* MgP4 (P21/c): DD-r²SCANH energy by which the lowest direct gap exceeds the band gap with the DD-r2SCANH functional 0.07 eV
* AgTcCl6 (C2/c): r²SCAN+rVV10 cell volume per atom 22.5 Å³/atom
* Cu2ZnTcO6 (Fmmm): DFT-r2SCAN ρ 6.00 g/cc, ΔE vs. competing phases 60 meV/atom, energy of cohesion 4.45 eV/atom, DOS at E_F 0.02 per eV per atom
* tetragonal Mn₄Ni₂RuPd (I4/mmm): DFT-r2SCAN site magnetic moment (max.) 3.71 μ_B, saturation magnetisation μ_0M_s 0.00 T, absolute DOS spin polarization at E_F 0.0 %, FM stabilisation energy against the most favourable competing order -12 meV per magnetic atom
* orthorhombic BiMgO₂Br (Amm2): r²SCAN+rVV10 formation energy -1.89 eV/atom
* SrHgPb (P63mc): DFT-r2SCAN cell volume per atom 30.5 Å³/atom
* monoclinic trivanadium tetrasulfide (C2/m): DFT-PBE formation energy -1.02 eV/atom
* triclinic PtBrCl (P-1), compare: mixture: DFT-PBEsol V_0 (PBEsol) 25.52 Å³/atom, E_f (PBEsol) -0.297 eV/atom
* hexagonal molybdenum mononitride (P6₃/mmc): a learned potential, which relaxed it where DFT didn't volume after relaxation with a machine-learning potential only 9.89 Å³/atom, formation energy ΔE_f predicted by a machine-learned interatomic potential (MLIP) for its own relaxed structure -0.202 eV/atom, MLIP hull distance at the MLIP-optimized geometry 246 meV/atom
* monoclinic ScWO₄ (C2/m): r²SCANh calculated minimum vertical gap between the valence and conduction bands 1.18 eV, ρ 6.08 g/cc, ΔE vs. competing phases 82 meV/atom
* cubic TaNi₂Zn (Fm-3m): DFT-r2SCAN ρ 11.77 g/cc, ΔE vs. competing phases 23 meV/atom, energy of cohesion 4.94 eV/atom, DOS at E_F 0.81 per eV per atom
* (P3N3Cl6)(Cl2) (P1): r²SCAN+D4 net magnetic moment μ 0.00 μB/atom